Simulation summary

According to RPBE, the (1 1 1) facet of Cu-Be compound Cu7Be (Fm-3m, cubic) has a RPBE-calculated hydrogen adsorption energy ΔE_H* of -0.214 eV, a ΔE_CO* (RPBE) of -0.68 eV and a ΔE_H* − ΔE_CO* from RPBE of 0.47 eV.